DFT results

| Compound | Symmetry | Theory | Lowest optical phonon at the zone centre (negative if imaginary) [cm⁻¹] |
|---|---|---|---|
| Nb5Pt | Cmmm | GGA-PBEsol | 95.14 |